Calculated properties

Q: What does PBEsol ΔSCF on r2SCAN+rVV10 geometries give for an O atom (in a molecule with no bond to the surface; bonded to H and C; donating an H bond to O) of intact adsorbed tBuCOOH on hydroxylated α-Al2O3(0001) surface with 15.3 bridging OH groups per nm² (adsorption density 0.73 nm⁻²)?
A: The O 1s core-level binding energy (CLBE, from the surface's pre-adsorption vacuum level, aligned to one measured peak) is 537.35 eV and the O 1s chemical shift referenced to the substrate's own O 1s line is 3.01 eV.

Task: estimate the PBEsol ΔSCF on r2SCAN+rVV10 geometries result for an O atom (bonded to C; accepting an H bond from O) of intact adsorbed CoCp(CO)2 on hydroxylated (-111) surface of monoclinic ZrO2 with 4.5 bridging OH groups per nm² (adsorption density 0.75 nm⁻²) (remark: its lab check passed, but had no case like this).
Answer: O 1s core-level binding energy (CLBE, from the surface's pre-adsorption vacuum level, aligned to one measured peak) 538.63 eV and O 1s chemical shift referenced to the substrate's own O 1s line 3.80 eV

Task: estimate the r2SCAN ΔSCF on r2SCAN+rVV10 geometries result for an O atom (in C5H2F6O2; bonded to C, and to Si of the surface; accepting an H bond from O) of reacted hexafluoroacetylacetone (enol) (inserted into a surface Si-Si bond) on silicon (100) surface (2×1) whose dimers each carry one hydrogen atom and one NH2 group, with all the groups on the same side of the row (adsorption density 0.85 nm⁻²) (remark: its lab check passed, but had no case like this; other products may be lower).
Answer: O 1s core-level binding energy (CLBE, from the surface's pre-adsorption vacuum level, aligned to one measured peak) 536.41 eV

Q: What does HSE06 ΔSCF on r2SCAN+rVV10 geometries give for an O atom (in Cl3HOV; bonded to H and V; donating an H bond to O) of the adsorbed product of the step O-H* + VOCl3 → O-VCl3(OH)* on silanol-terminated SiO2 (α-cristobalite, (101) face) with 4.9 single ≡Si–OH sites per nm² (adsorption density 0.61 nm⁻²) (remark: its lab check passed, but had no case like this; the product may have lower forms)?
A: The O 1s core-level binding energy (CLBE, from the surface's pre-adsorption vacuum level, aligned to one measured peak) is 537.79 eV and the O 1s chemical shift referenced to the substrate's own O 1s line is -0.16 eV.

Task: estimate the PBEsol ΔSCF on r2SCAN+rVV10 geometries result for a surface O atom (bonded to H and Hf, and to Si of the adsorbate; accepting an H bond from O; level with the adsorbate-free surface's top heavy atom) beside intact adsorbed SiH3(NMe2) on hydroxyl-covered monoclinic HfO2(-111) with OH densities of 2.3 nm⁻² (terminal) and 2.3 nm⁻² (bridging) (adsorption density 0.76 nm⁻²) (remark: its lab check passed, but had no case like this).
Answer: O 1s core-level binding energy (CLBE, from the surface's pre-adsorption vacuum level, aligned to one measured peak) 537.67 eV and O 1s chemical shift referenced to the substrate's own O 1s line 2.32 eV

Task: estimate the RPBE ΔSCF on r2SCAN+rVV10 geometries result for an O atom (in C6H5CoO; bonded to C, and to Ti of the surface) of the adsorbed product of the step CoCp(CO)2 → Co(C5H5)(CO)* + CO* on bare (100) face of TiN (adsorption density 0.86 nm⁻²) (remark: its lab check passed, but had no case like this; the product may have lower forms).
Answer: O 1s binding energy (referenced to the Fermi level, calibrated to one measured line) 532.12 eV

Task: estimate the PBEsol ΔSCF on r2SCAN+rVV10 geometries result for a surface O atom (bonded to Al, and to Si of the adsorbate; level with the adsorbate-free surface's top heavy atom) beside the adsorbed product of the step O-H* + SiH3(NiPr2) → O-SiH3* + HNiPr2 on AlN(10-10), with one OH on each top Al and one H on each top N (coverage 1.08 per nm²) (remark: its lab check passed, but had no case like this; the surface is metastable, as it has a lower form; the product may have lower forms).
Answer: O 1s core-level binding energy (CLBE, from the surface's pre-adsorption vacuum level, aligned to one measured peak) 536.07 eV

Q: What does HSE06 ΔSCF on r2SCAN+rVV10 geometries give for an O atom (bonded to Mo; accepting an H bond from N; one of 2 alike) of intact adsorbed MoO2Cl2 on GaN(10-10) with one NH2 on each surface Ga atom and one H on each surface N atom (adsorption density 1.01 nm⁻²) (remark: its lab check passed, but had no case like this; less sure, as electrons probably drifted into a level that the hole pulls down)?
A: The O 1s core-level binding energy (CLBE, from the surface's pre-adsorption vacuum level, aligned to one measured peak) is 534.81 eV.

Q: What does PBEsol ΔSCF on r2SCAN+rVV10 geometries give for a surface O atom (bonded to 2 Zn, and to Al of the adsorbate; 1.5 Å below the adsorbate-free surface's top heavy atom) beside reacted AlMe2Cl (split into C2H6Al (on F, O and Zn) and Cl (on Zn)) on fluorinated wurtzite ZnO(10-10) with 11.9 F per nm² (adsorption density 0.75 nm⁻²) (remark: its lab check passed, but had no case like this; the surface is metastable, as it has a lower form; other products may be lower)?
A: The O 1s core-level binding energy (CLBE, from the surface's pre-adsorption vacuum level, aligned to one measured peak) is 537.33 eV and the O 1s chemical shift referenced to the substrate's own O 1s line is 0.13 eV.

Task: estimate the PBEsol ΔSCF on r2SCAN+rVV10 geometries result for an O atom (bonded to 2 O) of intact adsorbed O3 on bare Co(0001) (coverage 1.19 per nm²) (remark: at best metastable, as a reacted form is lower).
Answer: O 1s binding energy (referenced to the Fermi level, calibrated to one measured line) 532.80 eV

Task: estimate the RPBE ΔSCF on r2SCAN+rVV10 geometries result for an O atom (in C11H10Co2O5; bonded to C, and to 2 W of the surface) of the adsorbed product of the step CCTBA → CO* + C11H10Co2O5* (CCTBA dissociates at its Co-C bond) on bare (110)-oriented tungsten surface (adsorption density 0.88 nm⁻²) (remark: its lab check passed, but had no case like this; the product may have lower forms).
Answer: O 1s binding energy (referenced to the Fermi level, calibrated to one measured line) 531.45 eV

Task: estimate the PBEsol ΔSCF on r2SCAN+rVV10 geometries result for a surface O atom (bonded to 3 La, and to Si of the adsorbate; 0.5 Å above the adsorbate-free surface's top heavy atom) beside reacted SiHMe3 (split into C3H9Si (on O) and H (on La)) on clean hexagonal La2O3(0001) (adsorption density 0.83 nm⁻²) (remark: its lab check passed, but had no case like this; other products may be lower; a little less sure, as it converged slowly).
Answer: O 1s core-level binding energy (CLBE, from the surface's pre-adsorption vacuum level, aligned to one measured peak) 535.20 eV

Task: estimate the r2SCAN ΔSCF on r2SCAN+rVV10 geometries result for an O atom (bonded to C and Si) of intact adsorbed SiMe(OMe)3 on bare (111)-oriented copper surface (adsorption density 1.14 nm⁻²) (remark: its lab check passed, but had no case like this; the hole is probably overscreened in this small cell; a charge-transfer final state, so the main line may lie higher).
Answer: O 1s binding energy (referenced to the Fermi level, calibrated to one measured line) 533.30 eV

Task: estimate the HSE06 ΔSCF on r2SCAN+rVV10 geometries result for a surface O atom (bonded to 2 Ga, and to Zn of the adsorbate; 1.8 Å below the adsorbate-free surface's top heavy atom; one of 2 alike) beside the adsorbed product of the step O-H* + O-ZnEt* → (O)2Zn* + C2H6 (earlier: ZnEt2 binds at O-H and loses Et as C2H6) on hydroxylated β-Ga2O3(010), with 5.8 terminal OH and 5.8 bridging OH per nm² (coverage 0.73 per nm²) (remark: its lab check passed, but had no case like this; the product may have lower forms).
Answer: O 1s core-level binding energy (CLBE, from the surface's pre-adsorption vacuum level, aligned to one measured peak) 535.36 eV and O 1s chemical shift referenced to the substrate's own O 1s line -0.40 eV

Q: What does r2SCAN ΔSCF on r2SCAN+rVV10 geometries give for an O atom (in ClMoO2; bonded to Mo, and to Ti of the surface) of reacted MoO2Cl2 (split into ClMoO2 (on O and Ti) and Cl (on Ti)) on bare rutile TiO2(110) (coverage 0.87 per nm²) (remark: its lab check passed, but had no case like this; other products may be lower)?
A: The O 1s core-level binding energy (CLBE, from the surface's pre-adsorption vacuum level, aligned to one measured peak) is 536.94 eV, the O 1s chemical shift referenced to the substrate's own O 1s line is 0.88 eV, the O 1s BE shift from the substrate line (initial-state part only) is 0.58 eV and the ΔBE_final(O 1s) vs. substrate peak is 0.30 eV.

Q: What does LAK ΔSCF on r2SCAN geometries give for an O atom (bonded to 2 Hf at 1.95 to 1.99 Å and 1 W at 2.15 Å; 2.0 Å from the defect's centre; 2.2 Å into the monoclinic HfO2(010) from the electrode's outer plane) at an O vacancy (3.9 Å into the monoclinic HfO2(010) from the electrode's outer plane) in a stack of W(110)/m-HfO2(010)/W(110) stack with 5.6 extra O atoms per nm² (remark: atoms' shifts narrowly missed their lab check; one small model of the interface; includes a wider rearrangement of the stack; the oxide's binding energies are probably too high)?
A: The O 1s BE (vs. EF, calibrated to one measured line) is 530.69 eV.

Task: estimate the r2SCAN ΔSCF on r2SCAN+rVV10 geometries result for a surface O atom (bonded to Ir, and to Ti of the adsorbate; 0.8 Å above the adsorbate-free surface's top heavy atom) beside reacted TiI4 (split into I3Ti (on Ir and O) and I (on Ir)) on Ir(111)-(2×2) with 0.25 ML of O in fcc sites (adsorption density 0.98 nm⁻²) (remark: its lab check passed, but had no case like this; other products may be lower).
Answer: O 1s binding energy (referenced to the Fermi level, calibrated to one measured line) 529.54 eV

Q: What does PBEsol ΔSCF on r2SCAN+rVV10 geometries give for a surface O atom (bonded to Cu, and to C and Al of the adsorbate; 1.1 Å above the adsorbate-free surface's top heavy atom) beside reacted AlMe2Cl (split into CH3AlCl (on Cu and O) and CH3O (with O from the slab, with no bond to the surface)) on bare Cu2O(111) (coverage 0.81 per nm²) (remark: its lab check passed, but had no case like this; another termination may be more stable; the surface is metastable, as it has a lower form; other products may be lower)?
A: The O 1s core-level binding energy (CLBE, from the surface's pre-adsorption vacuum level, aligned to one measured peak) is 537.61 eV and the O 1s chemical shift referenced to the substrate's own O 1s line is 1.61 eV.

Task: estimate the r2SCAN ΔSCF result for an O atom (bonded to 1 Hf at 1.97 Å and 2 Mo at 1.98 to 2.08 Å; 3.0 Å from the defect's centre; 1.3 Å outside the electrode's outer plane) at interstitial O (3.8 Å into the monoclinic HfO2(010) from the electrode's outer plane) in a stack of monoclinic HfO2(010) between Mo(110) electrodes with 5.6 more O per nm² (remark: atoms' shifts narrowly missed their lab check; one small model of the interface; includes a wider rearrangement of the stack; atoms move off their sites; the oxide's binding energies are probably too high).
Answer: O 1s BE (vs. EF, calibrated to one measured line) 530.43 eV

Task: estimate the PBEsol ΔSCF on r2SCAN+rVV10 geometries result for a surface O atom (bonded to 2 Ta; 1.9 Å below the adsorbate-free surface's top heavy atom) beside the adsorbed product of the step O-Ti(NMe2)3* + H2O → O-Ti(NMe2)2(OH)* + HNMe2 (earlier: Ti(NMe2)4 binds at O-H and loses NMe2 as HNMe2) on amorphous Ta2O5 with 4.7 OH per nm² (coverage 0.79 per nm²) (remark: its lab check passed, but had no case like this; one small patch, and a learned potential made the glass; the surface is metastable, as it has a lower form; the product may have lower forms).
Answer: O 1s core-level binding energy (CLBE, from the surface's pre-adsorption vacuum level, aligned to one measured peak) 535.03 eV and O 1s chemical shift referenced to the substrate's own O 1s line -0.31 eV

Q: What does LAK ΔSCF on r2SCAN geometries give for an O atom (bonded to 2 Si at 1.65 Å with an angle of 123°; 2.9 Å from the defect's centre; 3.3 Å into the amorphous SiO2 from the electrode's outer plane) at C on O's site (1.4 Å outside the electrode's outer plane) in a stack of Mo(110)/a-SiO2/Mo(110) MIM structure with 1.8 added oxygen atoms per nm² (remark: atoms' shifts narrowly missed their lab check; one small model of the interface; the stack has a lower, rebuilt form; the oxide's binding energies are probably too high)?
A: The O 1s BE (vs. EF, calibrated to one measured line) is 531.66 eV.

Q: What does PBEsol ΔSCF on r2SCAN+rVV10 geometries give for a surface O atom (bonded to H and 3 Y; 0.2 Å above the adsorbate-free surface's top heavy atom) beside reacted HBr (split into Br (on Y) and H (on O)) on pristine bixbyite-type Y2O3(111) (adsorption density 0.52 nm⁻²) (remark: its lab check passed, but had no case like this; other products may be lower)?
A: The O 1s core-level binding energy (CLBE, from the surface's pre-adsorption vacuum level, aligned to one measured peak) is 536.47 eV and the O 1s chemical shift referenced to the substrate's own O 1s line is 2.43 eV.

Q: What does PBEsol ΔSCF on r2SCAN+rVV10 geometries give for an O atom (in C2H3O2; bonded to C; accepting an H bond from O) of the adsorbed product of the step OH* + AcOH → OAc* + H2O on hydroxylated rutile SnO2(110) with 4.7 terminal and 4.7 bridging OH per nm² (adsorption density 0.78 nm⁻²) (remark: its lab check passed, but had no case like this; the product may have lower forms)?
A: The O 1s core-level binding energy (CLBE, from the surface's pre-adsorption vacuum level, aligned to one measured peak) is 537.02 eV and the O 1s chemical shift referenced to the substrate's own O 1s line is 1.08 eV.

Task: estimate the RPBE ΔSCF on r2SCAN+rVV10 geometries result for an O atom (bonded to C and Hf, and to Ru of the surface; one of 3 alike) of intact adsorbed Hf(OtBu)4 on bare Ru(0001) (coverage 0.63 per nm²) (remark: its lab check passed, but had no case like this).
Answer: O 1s binding energy (referenced to the Fermi level, calibrated to one measured line) 530.86 eV